Task: estimate the rVV10 result for Ga$_2$Au$_2$Se$_3$Te (R3m).
Answer: density of states within about 0.2 eV of the Fermi level 0.415 states/eV per atom

Task: estimate the r2SCAN result for InCuMg (F$\bar{4}$3m).
Answer: density of states within about 0.2 eV of the Fermi level 0.381 states/eV per atom, mean Fermi velocity 11.16 10⁵ m/s, shear modulus (Hill average) 27.52 GPa, Young's modulus (Hill average) 72.21 GPa, elastic constant C11 104.6 GPa and elastic constant C12 43.56 GPa

Task: estimate the HISS result for Cu$_3$AsTe$_4$ (I$\bar{4}$2m) (-1% uniaxial strain along [100]).
Answer: density of states within about 0.2 eV of the Fermi level 0.088 states/eV per atom

Task: estimate the PBEsol+SOC result for B20 MnSi (P2$_1$3).
Answer: density of states within about 0.2 eV of the Fermi level 0.686 states/eV per atom, largest spin moment on one atom 1.046 μB and largest orbital moment on one atom, in size 0.033 μB
Experiment gives it an ordered moment of 0.4 μB (B20, for Mn, approximate, low-temperature helical phase).

Q: What does r²SCAN+SOC give for MgAg4Zn2Ga (P4/mmm)?
A: The density of states within about 0.2 eV of the Fermi level is 0.231 states/eV per atom.

Task: estimate the PBEsol result for NaCl-type InTe (+2.4% biaxial strain in the (111) plane).
Answer: density of states within about 0.2 eV of the Fermi level 0.478 states/eV per atom, mean Fermi velocity 9.614 10⁵ m/s and mean in-plane stress, positive in tension 1.382 GPa

Task: estimate the LDA+SOC result for Sn$_2$CGe (P6$_3$mc) (-3.6% biaxial strain in the (10-10) plane, other dimensions held).
Answer: density of states within about 0.2 eV of the Fermi level 0.178 states/eV per atom

Task: estimate the r²SCAN+rVV10 result for TaWS2Se2 (P3m1).
Answer: density of states within about 0.2 eV of the Fermi level 0.418 states/eV per atom

Task: estimate the LDA result for Ge$_6$SiC (P3m1).
Answer: density of states within about 0.2 eV of the Fermi level 0.091 states/eV per atom

Task: estimate the HSE06 result for PdIn$_2$Au$_2$Sb (R3m).
Answer: density of states within about 0.2 eV of the Fermi level 0.357 states/eV per atom

Task: estimate the r2SCAN result for Sc$_2$Te (P6$_3$mc).
Answer: density of states within about 0.2 eV of the Fermi level 1.321 states/eV per atom

Task: estimate the PBEsol result for CdNa$_3$F$_6$ (R3) (remark: doubtful: the average over energy may be far from the value at the Fermi level itself, and can even change the other way).
Answer: density of states within about 0.2 eV of the Fermi level 1.038 states/eV per atom